When Li4YCuSn2 (R3m) is calculated with r²SCAN, the calculated density is 4.86 g/cc, the atomisation energy per atom is 3.04 eV atom⁻¹ and the density of states at the Fermi level is 0.176 per eV per atom.
We ran r²SCAN on Na2SrNiF6 (P21/c) and found that its calculated density is 3.75 g/cc, its formation energy ΔEcp relative to the most competing phases is 79 meV per atom and its atomisation energy per atom is 4.46 eV atom⁻¹.
When AgGd3O5 (R3m, #160) is calculated with r2SCAN+rVV10, the calculated density is 7.76 g/cc, the formation energy ΔEcp relative to the most competing phases is 74 meV per atom and the atomisation energy per atom is 6.47 eV atom⁻¹.
When Cr3O4 (I4_1/amd, #141) is calculated with r2SCAN+U, the calculated density is 5.02 g/cc.
We ran r²SCAN on AgNbO3 (R3c) and found that its calculated density is 6.73 g/cc, its formation energy ΔEcp relative to the most competing phases is 15 meV per atom and its atomisation energy per atom is 5.64 eV atom⁻¹. Experimentally, AgNbO3 (perovskite type) has a density of 6.782 g/cm³ (X-ray cell volume).
We ran GGA-PBE on InPtTb (P-62m, #189) and found that its calculated density is 11.70 g/cc, its formation energy ΔEcp relative to the most competing phases is -66 meV per atom and its density of states at the Fermi level is 0.85 per eV per atom.
When RhNbGe (F-43m, #216) is calculated with r²SCAN, the calculated density is 8.51 g/cc, the formation energy ΔEcp relative to the most competing phases is 7 meV per atom and the atomisation energy per atom is 5.91 eV atom⁻¹.
When OsNbB (Pmma, #51) is calculated with r²SCAN, the calculated density is 13.23 g/cc, the atomisation energy per atom is 7.48 eV atom⁻¹ and the density of states at the Fermi level is 0.44 per eV per atom.